crystal & symmetry & functional & mixing enthalpy with respect to Pmmn Rb$_{3}$AuGe$_{4}$ and Pmmn Cs$_{3}$AuGe$_{4}$ [meV per atom] \\
\hline
ordered Cs$_{2.5}$Rb$_{0.5}$AuGe$_{4}$ & No. 6 & DFT (PBEsol) & 0.619 \\